r²SCAN+rVV10 gives the reaction [C4H7O2]* + HfCl4 → Cl* + [C4H7O2]HfCl3 at a full inhibitor layer of butanoic acid (bound by nPrCOOH + NH2* → C4H7O2* + NH3; 4.3 per nm²) on a-Si3N4 with 4.3 NH2/nm² and 4.3 NH/nm² (1.16 nm² cell) (remark: an unconfirmed saddle; one patch of a glass that a learned potential made; the slab has a lower form) a reacting Hf-O distance at the transition state of 3.39 Å, a reacting Cl-Si distance at the transition state of 2.75 Å, a reacting Hf-Cl distance at the transition state of 2.73 Å and a reacting O-Si distance at the transition state of 1.74 Å.